First-principles data

Cl_O defect in amorphous InGaZnO4 with a low mass density of 5.53 g cm⁻³, where the host O had bonds of 1.86 Å to Ga, 1.96 Å to Zn and 2.11 Å to In by HSE06 (remark: a learned potential made the glass; not checked against measurements; one site in one model) -> reaction energy ΔE for V_O (charge 0) + ½Cl2 → filled site (charge +1) with E_F at the conduction band minimum (negative if favourable) -2.32 eV, reaction energy ΔE for V_O (charge +2) + ½Cl2 → filled site (charge +1) with E_F at the conduction band minimum (negative if favourable) -2.47 eV
fluorinated monoclinic HfO2(-111), with 18.3 F per nm², etch step *HfF5 + *O + HF(g) + H2O(g) → *HfF5-F + *O-H + H2O(g) (HF splitting its H-F bond over HfF5 and O, with H2O as the proton's relay), 1.31 nm² cell by HSE06-D3(BJ)//r2SCAN+rVV10 (remark: not checked against measurements; other bonds change too; the product isn't quite the equation's; the surface is metastable, as it has a lower form) -> net reaction energy including product desorption, relative to the separated reactants 0.27 eV, reaction energy before product desorption, relative to the separated reactants -0.49 eV, reaction energy of the product desorption step 0.76 eV
acetylacetone (enol) adsorbed on amorphous SiO2 with 4.1 F per nm², molecular adsorption, coverage 0.69 nm⁻² by rev-vdW-DF2//r2SCAN+rVV10 (remark: not checked against measurements; one small patch, and a learned potential made the glass; the surface is metastable, as it has a lower form) -> adsorption energy (negative if bound) -0.68 eV
H/Si(100)-(2×1) (1 ML, one H per dimer atom), Hf atom (in C3H9HfO3; bonded to 3 O, and to Si of the surface) of the adsorbed product of the step Si-H* + Hf(OMe)4 → Si-Hf(OMe)3* + MeOH, adsorbed at an areal density of 0.85/nm² by r2SCAN ΔSCF on r2SCAN+rVV10 geometries (remark: not checked against measurements; the product may have lower forms; less sure for a transition metal in a compound) -> initial-state part of the Hf 4f7/2 shift (relative to Hf bonded to 4 O in gaseous Hf(OMe)4) 1.14 eV
bare Ru(0001) surface, reaction [C6H17N2Si]* + CoCp(CO)2 → [C6H17N2Si]Co(C5H5)(CO)* + CO (CoCp(CO)2 = dicarbonyl(cyclopentadienyl)cobalt) at a full inhibitor layer of bis(dimethylamino)dimethylsilane (bound by SiMe2(NMe2)2 → SiC6H17N2* + ½ H2; 1.9 per nm²), 1.57 nm² supercell, gas pressure 10 Pa by transition-state theory on rev-vdW-DF2//r2SCAN+rVV10 (remark: not checked against measurements; its electronic state is in doubt; with estimated vibrations) -> log10[k(250 °C)/s⁻¹] for the adsorbed precursor state reacting -6.6